DFT results

PBE0-D3(BJ) on r2SCAN+rVV10 geometries predicts that the reaction Si-O + CH3OH → Si-OCH3 + H-O of one molecule with one Si-O bond in Si2N2O in non-crystalline form (scission of one 1.63 Å bond chosen for its low-lying transition state, with 3 O and 1 N around the attacked silicon and 2 Si subtending 122° at the leaving oxygen) (remark: barely checked against measurements; a learned potential made the glass; probably about 0.2 eV too low, to judge by coupled cluster on molecules; the attacked bond doesn't fully break) has a transition-state energy relative to the gas-phase molecule and pristine glass of -0.08 eV and an activation energy Ea from the lowest-energy pre-reaction state at the bond of 0.57 eV.
PBE0-D3(BJ) on r2SCAN+rVV10 geometries gives the reaction Al-O + HCl → Al-Cl + H-O of one molecule with one Al-O bond in Al2SiO5 in non-crystalline form (for one 1.75 Å bond chosen as representative, with 4 O around the Al under attack and 1 Si plus 2 Al around the leaving O, at 116° and 150° to the bond) (remark: barely checked against measurements; a learned potential made the glass; probably about 0.2 eV too low, to judge by coupled cluster on molecules; the search is unsure in glasses with a metal; the attacked bond doesn't fully break; a higher saddle may lie on the way) a transition-state energy relative to the gas-phase molecule and pristine glass of 4.09 eV and an activation energy Ea from the lowest-energy pre-reaction state at the bond of 0.57 eV.
PBE0-D3(BJ) on r2SCAN+rVV10 geometries gives the reaction Si-H + NH3 → Si-NH2 + H2 of one molecule with one Si-H bond in Si-rich hydrogenated amorphous silicon nitride (a-SiN:H, 13 at.% H, Si52N56H16 supercell) (minimum from a search over such bonds) (remark: barely checked against measurements; the glass is a bond-switching model; probably about 0.2 eV too low, to judge by coupled cluster on molecules) a transition-state energy relative to the gas-phase molecule and pristine glass of 0.68 eV.
r2SCAN+rVV10 gives the reaction Se-Se + H2 → Se-H + H-Se of one molecule with one Se-Se bond in GeSe2 in non-crystalline form (one 2.34 Å bond taken as representative, with the attacked Se bonded to 1 Se and 1 Ge and the leaving Se bonded to 1 Se and 1 Ge at an angle of 102° to the bond) (remark: barely checked against measurements; a learned potential made the glass; other bonds change too; probably about 0.2 eV too low, to judge by coupled cluster on molecules) a transition-state energy relative to the gas-phase molecule and pristine glass of 1.94 eV and an activation energy Ea from the lowest-energy pre-reaction state at the bond of 1.83 eV.
r2SCAN on r2SCAN+rVV10 geometries predicts that the reaction Ge-Ge + NH3 → Ge-NH2 + H-Ge of one molecule with one Ge-Ge bond in GeSe in non-crystalline form (at one representative 2.64 Å bond, attacked Ge coordinated to 2 Se and 1 Ge, leaving Ge coordinated to 2 Se and 2 Ge at 109°, 111° and 131° to that bond) (remark: barely checked against measurements; a learned potential made the glass; other bonds change too; probably about 0.2 eV too low, to judge by coupled cluster on molecules; includes a lasting rearrangement of the glass) has a transition-state energy relative to the gas-phase molecule and pristine glass of 2.54 eV.
rev-vdW-DF2 on r2SCAN+rVV10 geometries predicts that the reaction W-O + H2O → W-OH + H-O of one molecule with one W-O bond in WO3 in non-crystalline form (one scissile bond of 1.76 Å selected for a low-lying transition state, with 5 O around the target W and 2 W around the leaving O, whose other bond is at 126° to it) (remark: barely checked against measurements; a learned potential made the glass; other bonds change too; its cells are open ones, with large voids; probably about 0.2 eV too low, to judge by coupled cluster on molecules; the search is unsure in glasses with a metal) has a transition-state energy relative to the gas-phase molecule and pristine glass of -0.32 eV and an activation energy Ea from the lowest-energy pre-reaction state at the bond of 0.39 eV.
ωB97M-V//r2SCAN+rVV10 predicts that the reaction O-H* + Co(iPr-amd)2 → O-Co(iPr-amd)* + HiPr-amd (first ligand exchange; iPr-amd = N,N'-diisopropylacetamidinato) on SiO2(101) surface (α-cristobalite) bearing 4.9 OH/nm² as single silanols (1.63 nm² simulation cell) (remark: r2SCAN+rVV10 missed its lab check on barriers; a spin crossing wasn't calculated) has a TS energy vs. separated reactants of -1.12 eV, a reverse barrier from the adsorbed products of 0.94 eV and an overall kinetic barrier for reaction and desorption (largest cumulative climb between any state and a later one) of 1.45 eV.
r2SCAN+rVV10 predicts that the reaction C-C + HBr → C-Br + H-C of one molecule with one C-C bond in amorphous hydrogenated carbon (a-C:H) containing 36 at.% hydrogen (C96H54 model) (minimum from a search over such bonds) (remark: barely checked against measurements; the glass is a bond-switching model; probably about 0.2 eV too low, to judge by coupled cluster on molecules; the molecule may have easier ways to react) has a transition-state energy relative to the gas-phase molecule and pristine glass of 0.23 eV.
r2SCAN+rVV10 gives the reaction Si-O + H2 → Si-H + H-O of one molecule with one Si-O bond in amorphous SiOₓ with x = 1.5 (modelled as Si44O66) (mean over 3 typical bonds) (remark: barely checked against measurements; the glass is a bond-switching model; probably about 0.2 eV too low, to judge by coupled cluster on molecules; at some sites the attacked bond doesn't fully break; at some sites a higher saddle may lie on the way) a transition-state energy relative to the gas-phase molecule and pristine glass of 2.65 eV and an activation energy Ea from the lowest-energy pre-reaction state at the bond of 2.63 eV.
HSE06-D3(BJ)//r2SCAN+rVV10 predicts that the etch step Cl(g) → Cl (on its neighbour Si), with the surface's C-Si (the named bond) parted (the first reaction of Cl• near the C-Si dimer bond of (*Si)2(*SiCl)CCl; C in place of the reacting Si atom) on (2×1) Si(100) with Cl on every dimer atom, one each (in-plane supercell area: 1.18 nm2) (remark: this method missed its lab check on barriers; another bond may react more easily; semilocal DFT tends to lower or remove radicals' barriers; the etchant has already bound at the start; the saddle may be that of another motion; without the halogen atom's spin-orbit coupling) has an ETS relative to the separated reactants of -0.20 eV.
r2SCAN+rVV10 predicts that the reaction Se-Se + H2 → Se-H + H-Se of one molecule with one Se-Se bond in amorphous As2Se3 (at one 2.36 Å bond picked as typical, with the attacked Se bonded to 1 Se and 1 As, and the leaving Se to 1 Se and 1 As at an angle of 108° to the bond) (remark: barely checked against measurements; a learned potential made the glass; other bonds change too; probably about 0.2 eV too low, to judge by coupled cluster on molecules) has a transition-state energy relative to the gas-phase molecule and pristine glass of 1.50 eV and an activation energy Ea from the lowest-energy pre-reaction state at the bond of 0.95 eV.
rev-vdW-DF2 on r2SCAN+rVV10 geometries predicts that the reaction Ta-O + CH3OH → Ta-OCH3 + H-O of one molecule with one Ta-O bond in Ta2O5 in non-crystalline form (minimum from a search over such bonds) (remark: barely checked against measurements; a learned potential made the glass; probably about 0.2 eV too low, to judge by coupled cluster on molecules; the search is unsure in glasses with a metal; the attacked bond doesn't fully break) has a transition-state energy relative to the gas-phase molecule and pristine glass of 0.39 eV.